DFT results

- BeTi (space group Pm3̄m, No. 221), Zr substituting for Ti, 1 in every 32 substituted: DFT-r2SCAN a 2.935 angstrom, average distance from the dopant site to its 8 nearest neighbors 2.602 angstrom, volumetric strain based on volume per atom 0.843 %
- LaY₂O₄I (space group P4/mmm, No. 123): DFT-HSE06 a 4.012 angstrom, c lattice constant 9.511 angstrom, volumetric mass density 5.506 g/cm³, mean nearest-neighbor separation 2.412 angstrom, average nearest-neighbor distance around Y (CN = 4) 2.179 angstrom
- SrVSi₂O₇ (space group P2₁/m, No. 11): DFT-r2SCAN a 5.308 angstrom, cell length b 7.031 angstrom, c lattice constant 7.769 angstrom
- Cu₂InAlS₃Se (space group P1, No. 1), Hg substituting for Cu (site 1 of 2), 1 in every 8 substituted: DFT-r2SCAN a 5.551 angstrom, cell length b 5.563 angstrom, c lattice constant 6.681 angstrom, average distance from the dopant site to its 4 nearest neighbors 2.729 angstrom, volumetric strain based on volume per atom 3.128 %
- NiBi₂O₆ (space group Pnnm, No. 58): DFT-r2SCAN a 5.298 angstrom, cell length b 5.572 angstrom, c lattice constant 8.451 angstrom
- K₃NaAg₂As₂ (space group Pm, No. 6), Cs substituting for K (next to 4 Ag, 4 As, 4 K and 3 Na), 1 in every 12 substituted: DFT-r2SCAN a 6.240 angstrom, cell length b 5.894 angstrom, c lattice constant 6.413 angstrom, average distance from the dopant site to its 15 nearest neighbors 3.745 angstrom, volumetric strain based on volume per atom 1.843 %
- 4Ha-niobium diselenide, O substituting for Se (site 3 of 4), 1 in every 24 substituted: r2SCAN+D3(BJ) a 3.435 angstrom, c lattice constant 25.38 angstrom, average distance from the dopant site to its 3 nearest neighbors 2.083 angstrom, volumetric strain based on volume per atom -0.858 %
- K2TiO3 (space group Cmcm), V substituting for Ti, 1 in 6: DFT-HSE06 a 10.08 angstrom, cell length b 6.959 angstrom, c lattice constant 5.440 angstrom, average distance from the dopant site to its 5 nearest neighbors 1.884 angstrom, volumetric strain based on volume per atom -0.470 %
- V₄CrFe₃ (space group P4/mmm, No. 123): DFT-PBEsol a 2.852 angstrom, c lattice constant 11.31 angstrom
- AgHg₂GaS₄ (space group I4̄2m, No. 121), Pb substituting for Ag, 1 in every 4 substituted: DFT-r2SCAN a 5.956 angstrom, c lattice constant 11.12 angstrom, average distance from the dopant site to its 4 nearest neighbors 2.830 angstrom, volumetric strain based on volume per atom 3.692 %
- Cu2Sb-type manganese aluminum germanide (space group P4/nmm, No. 129), Fe substituting for Ge, 1 in every 8 substituted: DFT-PBEsol a 3.818 angstrom, c lattice constant 5.852 angstrom, average distance from the dopant site to its 9 nearest neighbors 2.454 angstrom, volumetric strain based on volume per atom -1.083 %
- W2SeTe3, Cl substituting for Te (site 1 of 3) in a sheet, 1 in 18: DFT-r2SCAN a 3.491 angstrom, cell length b 6.057 angstrom, out-of-plane distance between the outermost atoms 3.681 angstrom, average distance from the dopant site to its 3 nearest neighbors 2.507 angstrom, areal strain based on area per atom -0.062 %
- Ga₈P₇As (space group Fmm2, No. 42), Se substituting for P (site 3 of 3), 1 in every 14 substituted: DFT-r2SCAN a 7.800 angstrom, cell length b 15.59 angstrom, c lattice constant 11.03 angstrom, average distance from the dopant site to its 4 nearest neighbors 2.541 angstrom, volumetric strain based on volume per atom 2.005 %
- CdMg₂S₂Se (space group Cm, No. 8): DFT-r2SCAN a 7.132 angstrom, cell length b 4.118 angstrom, c lattice constant 10.34 angstrom, volumetric mass density 3.417 g/cm³, mean nearest-neighbor separation 2.498 angstrom, average nearest-neighbor distance around Cd (CN = 4) 2.593 angstrom
- TaNb₁₀ (space group C2/m, No. 12): DFT-r2SCAN a 16.86 angstrom, cell length b 3.292 angstrom, c lattice constant 7.417 angstrom, volumetric mass density 9.302 g/cm³, mean nearest-neighbor separation 2.848 angstrom, β (conventional cell) 105.7 deg
- Y₄SnN₂S (space group P6̄m2, No. 187), Se substituting for S, 1 in every 4 substituted: DFT-r2SCAN a 3.589 angstrom, c lattice constant 13.98 angstrom, average distance from the dopant site to its 6 nearest neighbors 2.838 angstrom, volumetric strain based on volume per atom 0.742 %
- LiO2Cl, Br substituting for Cl in a sheet, 1 in 8: DFT-HSE06 a 4.665 angstrom, out-of-plane distance between the outermost atoms 3.953 angstrom, average distance from the dopant site to its 2 nearest neighbors 1.716 angstrom, areal strain based on area per atom -0.120 %
- SnSiGe₂ (space group P3m1, No. 156), Bi substituting for Sn (next to 4 Ge), doped with 25% bismuth: DFT-PBEsol a 4.105 angstrom, c lattice constant 13.89 angstrom, average distance from the dopant site to its 4 nearest neighbors 2.784 angstrom, volumetric strain based on volume per atom 2.256 %
- CrPO5 (space group Cc): DFT-HSE06 a 7.180 angstrom, cell length b 6.929 angstrom, c lattice constant 7.342 angstrom
- MgLa₂Ir₃Ge₄ (space group P4̄m2, No. 115), In substituting for Mg, 1 in every 4 substituted: DFT-r2SCAN a 4.336 angstrom, c lattice constant 10.39 angstrom, average distance from the dopant site to its 4 nearest neighbors 2.676 angstrom, volumetric strain based on volume per atom 0.449 %
- MnCoNi₆ (space group C2/m, No. 12): DFT-r2SCAN a 7.812 angstrom, cell length b 3.539 angstrom, c lattice constant 7.086 angstrom
- dicalcium aluminate (space group Ima2, No. 46), Pd substituting for Ca, doped with 25% palladium: DFT-HSE06 a 14.06 angstrom, cell length b 5.435 angstrom, c lattice constant 5.275 angstrom, average distance from the dopant site to its 7 nearest neighbors 2.385 angstrom, volumetric strain based on volume per atom -0.739 %
- TaSnSSe₃ (space group Pm, No. 6): r2SCAN+D3(BJ) a 6.022 angstrom, cell length b 3.630 angstrom, c lattice constant 6.717 angstrom, volumetric mass density 6.432 g/cm³, mean nearest-neighbor separation 2.562 angstrom, β (conventional cell) 91.12 deg
- Ta₇NbC₈ (space group P2/m, No. 10), B substituting for C (site 4 of 4), 1 in every 16 substituted: DFT-r2SCAN a 5.479 angstrom, cell length b 3.163 angstrom, c lattice constant 10.48 angstrom, average distance from the dopant site to its 6 nearest neighbors 2.241 angstrom, volumetric strain based on volume per atom 0.509 %
- Cd₃Zn₄Te₇ (space group P1, No. 1), As substituting for Te (site 3 of 7), 1 in every 14 substituted: DFT-r2SCAN a 4.375 angstrom, cell length b 7.675 angstrom, c lattice constant 13.43 angstrom, average distance from the dopant site to its 4 nearest neighbors 2.549 angstrom, volumetric strain based on volume per atom -1.816 %
- TiNi₂Al₅ (space group I4/mmm, No. 139): DFT-r2SCAN a 3.915 angstrom, c lattice constant 14.26 angstrom, volumetric mass density 4.559 g/cm³, mean nearest-neighbor separation 2.496 angstrom, average nearest-neighbor distance around Ni (CN = 12) 2.578 angstrom
- Co₃Cu₅ (space group R3̄m, No. 166): DFT-r2SCAN a 2.486 angstrom, c lattice constant 50.56 angstrom, volumetric mass density 9.104 g/cm³, mean nearest-neighbor separation 2.486 angstrom, shortest interatomic distance d_min 2.486 angstrom
- Ta2W3Mo2 (space group C2/m): DFT-r2SCAN a 9.585 angstrom, cell length b 4.512 angstrom, c lattice constant 5.311 angstrom, β (conventional cell) 96.04 deg
- Mg₄Zn₃O₇ (space group I4/mmm, No. 139): DFT-r2SCAN a 2.992 angstrom, c lattice constant 29.67 angstrom
- A15 niobium-tin, Co substituting for Nb, 1 in every 24 substituted: DFT-r2SCAN a 5.280 angstrom, average distance from the dopant site to its 14 nearest neighbors 3.057 angstrom, volumetric strain based on volume per atom -1.373 %
- L10 VIr, Sb substituting for Ir, 1 in every 16 substituted: DFT-r2SCAN a 2.732 angstrom, c lattice constant 3.706 angstrom, average distance from the dopant site to its 12 nearest neighbors 2.788 angstrom, volumetric strain based on volume per atom 1.340 %
- PrRuGe (space group P4/nmm, No. 129): DFT-PBEsol a 4.233 angstrom, c lattice constant 6.727 angstrom, volumetric mass density 8.668 g/cm³, mean nearest-neighbor separation 2.666 angstrom, shortest interatomic distance d_min 2.505 angstrom